Calculated properties

Formula, Space group, Functional, Remark, Result
SrP, P-62m, "AMSET without the carriers' screening of phonons (r2SCAN's bands fitted to HSE06's, with spin-orbit coupling)", -, POP share of the total electron scattering rate at 600 K (pure crystal) 95 %; AMSET n-type PF_best/PF_worst at 600 K and the optimal doping for the best axis 15.5; AMSET power factor at 600 K and optimal electron doping along the most favourable axis 16.4 μW/(cm K²); n-type electrical conductivity from AMSET at a carrier density of 10¹⁹ cm⁻³ and T = 600 K 45 S/cm; electron mobility at n = 10¹⁹ cm⁻³ and 600 K (AMSET) 28 cm² V⁻¹ s⁻¹
Tm2Te4O11, C2/c, DD-RSH-CAM, 4f levels left out, calculated band gap 5.62 eV
HfMoN2, P63/mmc, HSE, -, calculated band gap 0.00 eV
Ba2MgTiO5, "Ima2, No. 46", r2SCAN+U, -, K0 80 GPa